Simulation summary

Compound & Space group & Method & Maximum longitudinal piezoelectric stress coefficient [C m⁻²] & max. longitudinal piezo coefficient d [pC/N] & Largest shear piezoelectric strain coefficient [pC/N] & Absolute value of the hydrostatic piezoelectric charge coefficient [pC/N] & Maximum longitudinal g coefficient [mV m/N] & Largest squared electromechanical coupling coefficient for thickness vibration [%] \\
\hline
Cu2CdGeSeS3 & Cm & DFT (r2SCAN) & 0.27 & 3.4 & 6.6 & 0.6 & 32.5 & 0.6 \\